compound, symmetry, system, theory, result
NaSc₃S₄ (sodium scandium sulfide), R3̄m, "wavelength: 633, thickness: 10", PBEsol, "a* (redness/greenness) 6; CIELAB yellow-blue coordinate b* -15; C* (CIE L*C*h) 16; total solar absorptance of a smooth, flat surface 53 %; visible light transmittance of a film 10 nm thick 82 %; energy width of the hyperbolic regime 0.58 eV"
LaNb₃O₈ (lanthanum niobium oxide), Pmma, "wavelength: 633, thickness: 10", r2SCAN, "a* (redness/greenness) 13; CIELAB yellow-blue coordinate b* 1; C* (CIE L*C*h) 13; total solar absorptance of a smooth, flat surface 67 %; visible light transmittance of a film 10 nm thick 89 %; energy width of the hyperbolic regime 0.00 eV"
LiMgAu₂Sn₂ intermetallic, P4̄m2, "wavelength: 633, thickness: 10", PBEsol, "a* (redness/greenness) 16; CIELAB yellow-blue coordinate b* 30; C* (CIE L*C*h) 35; total solar absorptance of a smooth, flat surface 29 %; visible light transmittance of a film 10 nm thick 65 %; energy width of the hyperbolic regime 0.00 eV"
HgSiN, P-3m1, "wavelength: 633, thickness: 10", r2SCAN+rVV10, "a* (redness/greenness) -2; CIELAB yellow-blue coordinate b* 7; C* (CIE L*C*h) 7; total solar absorptance of a smooth, flat surface 37 %; visible light transmittance of a film 10 nm thick 69 %; energy width of the hyperbolic regime 1.05 eV"
BaSr₂Hf₆N₉ (barium strontium hafnium nitride), P3̄1m, "wavelength: 633, thickness: 10", PBEsol, "a* (redness/greenness) -6; CIELAB yellow-blue coordinate b* -21; C* (CIE L*C*h) 22; total solar absorptance of a smooth, flat surface 51 %; visible light transmittance of a film 10 nm thick 81 %; energy width of the hyperbolic regime 0.00 eV"
LiSc₃O₃N, Pm3̄m, "wavelength: 633, thickness: 10", PBEsol, "a* (redness/greenness) 40; CIELAB yellow-blue coordinate b* 32; C* (CIE L*C*h) 52; total solar absorptance of a smooth, flat surface 50 %; visible light transmittance of a film 10 nm thick 91 %; energy width of the hyperbolic regime 0.00 eV"
Sr₄TiTa₃O₁₂ (strontium titanium tantalum oxide), P4/mmm, "wavelength: 633, thickness: 10", r2SCAN, "a* (redness/greenness) 67; CIELAB yellow-blue coordinate b* 32; C* (CIE L*C*h) 74; total solar absorptance of a smooth, flat surface 42 %; visible light transmittance of a film 10 nm thick 96 %; energy width of the hyperbolic regime 0.00 eV"
BSb₃N, P321, "wavelength: 633, thickness: 10", PBEsol, "a* (redness/greenness) 2; CIELAB yellow-blue coordinate b* 4; C* (CIE L*C*h) 4; total solar absorptance of a smooth, flat surface 18 %; visible light transmittance of a film 10 nm thick 26 %; energy width of the hyperbolic regime 0.00 eV"
Nb₃VO₈ (niobium vanadium oxide), P4̄m2, "wavelength: 633, thickness: 10", r2SCAN, "a* (redness/greenness) 30; CIELAB yellow-blue coordinate b* 26; C* (CIE L*C*h) 40; total solar absorptance of a smooth, flat surface 66 %; visible light transmittance of a film 10 nm thick 82 %; energy width of the hyperbolic regime 0.13 eV"
Cs2HgSbCl6, Fm-3m, "wavelength: 633, thickness: 10", r2SCAN+rVV10, "a* (redness/greenness) -14; CIELAB yellow-blue coordinate b* -10; C* (CIE L*C*h) 17; total solar absorptance of a smooth, flat surface 77 %; visible light transmittance of a film 10 nm thick 81 %; energy width of the hyperbolic regime 0.00 eV"
LiMg₄Pd₄GeSb₃, R3m, "wavelength: 633, thickness: 10", PBEsol, "a* (redness/greenness) -7; CIELAB yellow-blue coordinate b* -24; C* (CIE L*C*h) 25; total solar absorptance of a smooth, flat surface 40 %; visible light transmittance of a film 10 nm thick 60 %; energy width of the hyperbolic regime 0.00 eV"
Mo₃O₇F₂, Amm2, "wavelength: 555, thickness: 200", r2SCAN, "a* (redness/greenness) 34; CIELAB yellow-blue coordinate b* 3; C* (CIE L*C*h) 34; total solar absorptance of a smooth, flat surface 52 %; visible light transmittance of a film 200 nm thick 11 %; energy width of the hyperbolic regime 0.00 eV"
BaN4, I4/mmm, "wavelength: 532, thickness: 10", PBEsol, "a* (redness/greenness) -13; CIELAB yellow-blue coordinate b* 38; C* (CIE L*C*h) 40; total solar absorptance of a smooth, flat surface 34 %; visible light transmittance of a film 10 nm thick 88 %; energy width of the hyperbolic regime 0.03 eV"
Li₇Mg₆Pd₆AgSn₇, R3, "wavelength: 633, thickness: 10", r2SCAN+rVV10, "a* (redness/greenness) 44; CIELAB yellow-blue coordinate b* -22; C* (CIE L*C*h) 50; total solar absorptance of a smooth, flat surface 33 %; visible light transmittance of a film 10 nm thick 77 %; energy width of the hyperbolic regime 0.00 eV"
YCuAsO, P4/nmm, "wavelength: 1064, thickness: 10", r2SCAN, "a* (redness/greenness) -10; CIELAB yellow-blue coordinate b* -5; C* (CIE L*C*h) 11; total solar absorptance of a smooth, flat surface 57 %; visible light transmittance of a film 10 nm thick 70 %; energy width of the hyperbolic regime 0.66 eV"
Ca₃Y₂Cu₅O₁₀ (calcium yttrium copper oxide), P4/mmm, "wavelength: 633, thickness: 10", r2SCAN, "a* (redness/greenness) 3; CIELAB yellow-blue coordinate b* -6; C* (CIE L*C*h) 7; total solar absorptance of a smooth, flat surface 58 %; visible light transmittance of a film 10 nm thick 86 %; energy width of the hyperbolic regime 1.52 eV"
ScTiN2, R-3m, "wavelength: 633, thickness: 10", r2SCAN, "a* (redness/greenness) 5; CIELAB yellow-blue coordinate b* 1; C* (CIE L*C*h) 5; total solar absorptance of a smooth, flat surface 46 %; visible light transmittance of a film 10 nm thick 70 %; energy width of the hyperbolic regime 0.00 eV"
Sc₃HfN₄ (scandium hafnium nitride), Cmmm, "wavelength: 633, thickness: 10", r2SCAN, "a* (redness/greenness) -1; CIELAB yellow-blue coordinate b* -32; C* (CIE L*C*h) 32; total solar absorptance of a smooth, flat surface 46 %; visible light transmittance of a film 10 nm thick 95 %; energy width of the hyperbolic regime 0.00 eV"
half-Heusler MgPtSn, -, "wavelength: 633, thickness: 10", PBEsol, "a* (redness/greenness) -2; CIELAB yellow-blue coordinate b* 52; C* (CIE L*C*h) 52; total solar absorptance of a smooth, flat surface 26 %; visible light transmittance of a film 10 nm thick 64 %; energy width of the hyperbolic regime 0.00 eV"
Ca₄ZrN₃ (calcium zirconium nitride), P2₁/m, "wavelength: 633, thickness: 10", r2SCAN, "a* (redness/greenness) 2; CIELAB yellow-blue coordinate b* -7; C* (CIE L*C*h) 8; total solar absorptance of a smooth, flat surface 63 %; visible light transmittance of a film 10 nm thick 65 %; energy width of the hyperbolic regime 0.93 eV"
Sr₂PbNbO₆ (strontium lead niobium oxide), P2₁/c, "wavelength: 633, thickness: 10", r2SCAN, "a* (redness/greenness) -13; CIELAB yellow-blue coordinate b* 0.0; C* (CIE L*C*h) 13; total solar absorptance of a smooth, flat surface 76 %; visible light transmittance of a film 10 nm thick 73 %; energy width of the hyperbolic regime 0.00 eV"
Ba₃FeWMoO₉, P4mm, "wavelength: 555, thickness: 200", r2SCAN, "a* (redness/greenness) 8; CIELAB yellow-blue coordinate b* 16; C* (CIE L*C*h) 18; total solar absorptance of a smooth, flat surface 67 %; visible light transmittance of a film 200 nm thick 3 %; energy width of the hyperbolic regime 0.47 eV"
Rb₃Ag intermetallic, P2₁/m, "wavelength: 633, thickness: 10", r2SCAN, "a* (redness/greenness) 5; CIELAB yellow-blue coordinate b* 1; C* (CIE L*C*h) 5; total solar absorptance of a smooth, flat surface 43 %; visible light transmittance of a film 10 nm thick 78 %; energy width of the hyperbolic regime 0.00 eV"
Na₇Cr₄O₈ (sodium chromium oxide), P3̄m1, "wavelength: 633, thickness: 10", r2SCAN, "a* (redness/greenness) 25; CIELAB yellow-blue coordinate b* -4; C* (CIE L*C*h) 26; total solar absorptance of a smooth, flat surface 52 %; visible light transmittance of a film 10 nm thick 76 %; red-green coordinate a* minus yellow-blue coordinate b* 29"
Ba₃FeMoTcO₉, P4mm, "wavelength: 555, thickness: 200", r2SCAN, "a* (redness/greenness) -1; CIELAB yellow-blue coordinate b* 22; C* (CIE L*C*h) 22; total solar absorptance of a smooth, flat surface 75 %; visible light transmittance of a film 200 nm thick 1 %; energy width of the hyperbolic regime 0.48 eV"
Na₄Li₂GeSbS₂, I4/mmm, "wavelength: 633, thickness: 10", r2SCAN, "a* (redness/greenness) -2; CIELAB yellow-blue coordinate b* 12; C* (CIE L*C*h) 12; total solar absorptance of a smooth, flat surface 46 %; visible light transmittance of a film 10 nm thick 80 %; energy width of the hyperbolic regime 2.56 eV"
Na₃W₂O₇ (sodium tungsten oxide), Cmc2₁, "wavelength: 633, thickness: 10", PBEsol, "a* (redness/greenness) -2; CIELAB yellow-blue coordinate b* -14; C* (CIE L*C*h) 14; total solar absorptance of a smooth, flat surface 67 %; visible light transmittance of a film 10 nm thick 96 %; energy width of the hyperbolic regime 0.73 eV"
NaAl4W3Re4O27, Pmc21, "wavelength: 633, thickness: 10", r2SCAN, "a* (redness/greenness) 9; CIELAB yellow-blue coordinate b* -19; C* (CIE L*C*h) 21; total solar absorptance of a smooth, flat surface 53 %; visible light transmittance of a film 10 nm thick 94 %; energy width of the hyperbolic regime 0.38 eV"